{"formula": "hexagonal EuCoOS", "sg": "P6₃mc, no. 186", "case": "at 300 K", "xc": "r²SCAN", "frequency below which heat is carried in 100 nm grains (50%) [cm-1]": 82, "frequency below which heat is carried in 100 nm grains (90%) [cm-1]": 132}